crystal	symmetry	system	method	result
C12H12CoN8O2	P21/c	-	r2SCAN+rVV10	average Bader volume of Co 9.3 Å³; average Bader volume of C 9.7 Å³; average Bader volume of O 15.4 Å³; average Bader volume of N 13.2 Å³; average Bader volume of H 5.1 Å³
NaZnPuO5	C2/c	-	r2SCAN shifted to the HSE06 gap	index of refraction for b-polarized light (589 nm) 2.32; refractive index at 589 nm in a direction 19° from the a axis 2.32; refractive index (589 nm, 45° from c) 2.41
YAlGe2	I4/mmm	-	DFT (r2SCAN)	ωp 4.13 eV; root mean square (RMS) electron velocity on the Fermi surface 7.49 ×10⁵ m/s; λ × ρ0 23.1 ×10⁻¹⁶ Ω m²; min. plasma freq. 2.53 eV; ωp,max 4.73 eV; product of bulk resistivity and mean free path (ρ0λ) along the optimal axis 18.4 ×10⁻¹⁶ Ω m²
PbPa2MoO8	Cmmm	-	DFT (r2SCAN)	energy above hull (E_hull) 168 meV atom⁻¹; E_coh 6.51 eV atom⁻¹; density 8.26 g/cm^3; ΔEf with SOC -2.835 eV atom⁻¹
C17H11N3O3	P21	-	r2SCAN+rVV10 shifted to the HSE06 gap	calculated absorption onset relative to the band gap 0.04 eV; energy at which direct absorption first reaches 10 per micrometre 2.74 eV; direct absorption coefficient at 589 nm 0.00 per μm; η_max of an ideal 0.5 μm thick solar cell (direct transitions only) 4.2 %
Rb2Y2UTe6	C2/m	-	r2SCAN+rVV10	formation energy per atom -1.46 eV atom⁻¹
Ti4RuCu	P4/mmm	-	DFT (r2SCAN)	interband imaginary permittivity ε″ at 0.5 eV 56; interband imaginary permittivity ε″ at 0.75 eV 42; interband imaginary permittivity ε″ at 1 eV 31; interband imaginary permittivity ε″ at 1.25 eV 30; interband imaginary permittivity ε″ at 1.5 eV 30; interband imaginary permittivity ε″ at 2 eV 29
NiPd4Au2	Cmmm	-	DFT (r2SCAN)	calculated bandgap 0.00 eV
C10H20MnO12	P-1	-	r2SCAN+U+rVV10	formation energy per atom -0.78 eV atom⁻¹
CeEuCo4Si4	P4/mmm	-	DFT (r2SCAN)	calculated bandgap 0.00 eV
Sr2ZnGa7	P-4m2	-	DFT (r2SCAN)	electronic density of states at the Fermi level N(EF) 0.26 per eV per atom
CaPuTe2	P-3m1	-	r2SCAN+rVV10	magnetization 0.54 T; spin polarization at the Fermi level 67 %
Ba2AuZn7	P-4m2	-	DFT (r2SCAN)	L* 86; a* value 1; CIELAB b* 4; CIELAB chroma 4
Sr2MgAu2	Immm	-	DFT (r2SCAN)	interband imaginary permittivity ε″ at 0.5 eV 53; interband imaginary permittivity ε″ at 0.75 eV 48; interband imaginary permittivity ε″ at 1 eV 38; interband imaginary permittivity ε″ at 1.25 eV 24; interband imaginary permittivity ε″ at 1.5 eV 14; interband imaginary permittivity ε″ at 2 eV 6.4
SnN2Se2	C2/m	-	r2SCAN+rVV10	hole density-of-states effective mass 5.8 m₀; NV (300 K) 3.5e+20 cm⁻³; energy spacing of the two uppermost valence bands 0.00 eV
YRu2	Fd-3m	99Ru Mössbauer spectrum	DFT (r2SCAN)	chemical isomer shift of Ru relative to ruthenium metal 0.15 mm/s; signed quadrupole coupling constant (QCC) of Ru -0.15 mm/s; Vzz at the Ru nucleus -1.99 ×10²¹ V/m²; η of the EFG at Ru 0.00
Ba6As2NTe	P21/c	-	r2SCAN+rVV10	calculated bandgap 0.00 eV
MgFe3Rh4	Pmmm	-	DFT (r2SCAN)	formation energy per atom -0.34 eV atom⁻¹
VMoSe2S2	P-6m2	-	r2SCAN+rVV10	solar absorptivity of the opaque material 62 %; daylight transmission at 10 nm thickness 31 %; spectral width of the hyperbolic regime 0.00 eV; absorptive part ε2 of the interband dielectric function averaged from 800 to 2500 nm 2.3
LaGe	Cmcm	-	DFT (r2SCAN)	occupation n_4p per Ge atom 2.7; barycentre of the filled part of the Ge 4p band referenced to the Fermi energy -2.47 eV
C5H11N	P21/c	-	r2SCAN+rVV10	energy above hull (E_hull) 78 meV atom⁻¹; E_coh 4.22 eV atom⁻¹; density 1.12 g/cm^3
CsBe4(BO3)3	Pnma	-	DFT (r2SCAN)	K/μ 1.57; longitudinal sound velocity vL 6.95 km s⁻¹; shear wave velocity 4.08 km s⁻¹; Debye sound velocity vD 4.52 km s⁻¹; θD 611 K; theoretical minimum κL 1.7 W/m·K
MgCo	P4/nmm	-	DFT (r2SCAN)	magnetization 0.67 T; spin polarization at the Fermi level -47 %
CaLa2MgCo	P4/mmm	-	DFT (r2SCAN)	Vzz at the Ca nucleus -0.79 ×10²¹ V/m²; η of the EFG at Ca 0.00; Ca quadrupolar coupling constant CQ (absolute value) 0.781 MHz; position of the highest-frequency peak in the calcium NQR spectrum 0.167 MHz; Vzz at the La nucleus -6.09 ×10²¹ V/m²; η of the EFG at La 0.71
TiMnAl2	P4/mmm	-	DFT (r2SCAN)	Mn quadrupolar coupling constant CQ (absolute value) 23.6 MHz; position of the highest-frequency peak in the manganese NQR spectrum 7.07 MHz; Vzz at the Al nucleus 1.54 ×10²¹ V/m²; η of the EFG at Al 0.84; Al quadrupolar coupling constant CQ (absolute value) 5.46 MHz; position of the highest-frequency peak in the aluminum NQR spectrum 1.48 MHz
Ag2CuZnCl6	P1	-	DFT (r2SCAN)	me* at 3° from the (100) plane normal 3.6 m₀; electron effective mass at 6° from the b axis 4.9 m₀; electron m* at 16° relative to the a–b plane normal 22 m₀
O	Fmmm	-	r2SCAN+rVV10	atomic volume 13.7 Å³ per atom
SrLaCuGaO5	Cc	-	DFT (r2SCAN)	hole effective mass along the b axis 0.32 m₀; effective mass of holes in the c direction 0.69 m₀
PdTiTeO6	P-31c	-	DFT (r2SCAN)	energy above hull (E_hull) 58 meV atom⁻¹; E_coh 4.72 eV atom⁻¹; density 5.93 g/cm^3; ΔEf with SOC -1.587 eV atom⁻¹
C17H15N2O3P	P-1	-	r2SCAN+rVV10	atomic volume 9.5 Å³ per atom
Li4PuO5	I4/m	-	r2SCAN shifted to the HSE06 gap	static index of refraction (electronic only) 2.04; high-frequency dielectric constant ε∞ 4.14; index of refraction at 589 nm 2.10; Δn (long-wavelength limit) 0.163; birefringence at 589 nm 0.177; Abbe's number 22
Hf2Cu2Ga3	C2/m	-	DFT (r2SCAN)	unscreened Drude plasma energy 4.20 eV; smallest principal Drude plasma energy ħω_p 3.51 eV; lowest bulk plasmon energy 14.99 eV; solar absorptivity of the opaque material 45 %; daylight transmission at 10 nm thickness 22 %; spectral width of the hyperbolic regime 0.00 eV